[optB86b-vdW] BaFeSi3 in I4mm, neutral Si vacancy (5-fold site), 25-atom cell: electronic DOS in a window of about ±0.4 eV centered on the Fermi energy = 0.828 states/eV per atom, spin polarization near EF = -27.35 %, net spin magnetisation per cell = 3.917 μB, maximum local spin moment = 1.782 μB